| Compound | Space group | Method | Remark | Mixing energy relative to CoNi4Cu3 and CoPt4Cu3 in the Cm structure [meV per atom] |
|---|---|---|---|---|
| Co2Ni5Pt3Cu6 | P1 | DFT-r2SCAN | doubtful | -23.02 |